DFT results

SnP2Se6 [R3], (0001)-oriented surface / r2SCAN / surface energy σ: 0.04 J/m²
AlSiS [R-3m] / r²SCAN+D4 / bulk modulus K: 41 GPa
hexagonal CdTe / HSE06 with spin-orbit coupling / relative weight of the Rashba component in the HSE06 conduction-band-edge spin texture: 100 % / proportion of conduction band edge spin polarization along one axis, HSE06 hybrid functional: 50 % / overall single-axis fraction of the CBM spin texture (HSE06): 50 % / valley splitting energy at the top of the valence band with the HSE06 hybrid functional: 0.000 meV / difference between the minimum direct gap and the fundamental gap (HSE06+SOC): 0.00 eV
GaPSe2S2 [P222], (010) surface / r²SCAN+rVV10 (remark: may be polar) / surface energy σ: 0.47 J/m²
calcium titanium arsenide (CaTiAs2) [R-3m] / r2SCAN / modulus of elasticity in shear: 48 GPa / E-modulus: 119 GPa
SrIr2O6 [P-31m] / r2SCAN / modulus of elasticity in shear: 41 GPa / E-modulus: 109 GPa
lanthanum lutetium sulfide (LaLu3S6) [P21/m] / r2SCAN / bulk modulus K: 79 GPa
MgCd2S3 [Cmc21] / r2SCAN / BTE-calculated LTC along the a axis at room temperature using r2SCAN: 5.99 W/(m K) / κL along b at room temperature (r2SCAN, phonon BTE): 6.66 W/(m K) / r2SCAN BTE lattice thermal conductivity along c at room temperature: 7.42 W/(m K) / Λ at κ_cum/κL = 0.5 (r2SCAN phonon BTE, 300 K): 178.4 nm / κL (avg., isotopically pure, 300 K, r2SCAN-BTE): 6.83 W/(m K) / proportion of heat-carrying phonon scattering due to four-phonon interactions in an r2SCAN BTE calculation at room temperature: 17.1 %